With r2SCAN, we obtain for the (10-10) surface plane of Ca3PdAl3Ge2 in P-62m (18.0-Å-thick slab) an average nearest-neighbor distance of 2.778 Å, a slab thickness between the outermost nuclei of 17.20 Å and a min. internuclear distance of 2.651 Å. With PBEsol, we obtain for a substitutional Si impurity at the In site (Si(In)) in PtIn2 in Fm-3m (sublattice concentration 1/16) a density of states N(E) averaged over approximately EF ± 0.4 eV of 0.409 states/eV per atom. Calculations on Na2ScSbSe2S2 in P2/m with r2SCAN (remark: doubtful) yield an electron effective mass m* of 0.79 m₀. With HSE12, we obtain for the (11-20) surface plane of TiTa2NbMo4 in R-3m (6.8-Å-thick slab) (remark: doubtful: it includes the strain energy of another functional's geometry) a surface energy of 2.90 J/m2.